Q: What does r2SCAN+rVV10 give for monoclinic K2UNpS6 in P21/c?
A: The μ0M is 0.13 T.